Simulation summary

According to DFT (r2SCAN), Ga₅Al₃ [No. 12] has an electronic density of states at the Fermi level N(EF) of 0.38 per eV per atom.
At the DFT (r2SCAN) level, PtZn₈Ga₂ [No. 12] shows a spectral width of the hyperbolic regime of 0.00 eV and an average interband ε₂ between 800 and 2500 nm of 71.
According to r2SCAN+U, Tl₃SnV₂F₉ [No. 164] has an E_above_hull of 90 meV per atom, a crystallographic density Dx of 6.78 g/cc and an energy of formation including the spin-orbit interaction of -2.393 eV/atom.
According to DFT (r2SCAN), Nb₆RhPd [No. 200] has a Vzz(Nb) of 9.73 ×10²¹ V/m², a η of the EFG at Nb of 0.26, an absolute value of eQV_zz/h at the niobium nucleus of 75.3 MHz, a highest nuclear quadrupole resonance frequency of niobium of 12.5 MHz, a Vzz(Rh) of 0.00 ×10²¹ V/m² and a Vzz(Pd) of 0.00 ×10²¹ V/m².